At the r²SCAN+U level, FePdSbO6 (P-31c) shows a square root of the c-axis mean-square displacement (MSD) of O at 298 K of 0.072 angstrom and a r.m.s. amplitude of thermal vibration of O transverse to the c-axis at T = 298 K of 0.068 angstrom.

According to r2SCAN, DySr₂SbO₆ (P2₁/c) has a square root of the a-axis mean-square displacement of Sb at 298 K of 0.052 angstrom, an rms displacement of Sb along the b axis at 298 K of 0.052 angstrom, a square root of the c-axis mean-square displacement (MSD) of Sb at 298 K of 0.051 angstrom, a square root of the a-axis mean-square displacement of O at 298 K of 0.087 angstrom, an rms displacement of O along the b axis at 298 K of 0.091 angstrom and a square root of the c-axis mean-square displacement (MSD) of O at 298 K of 0.089 angstrom.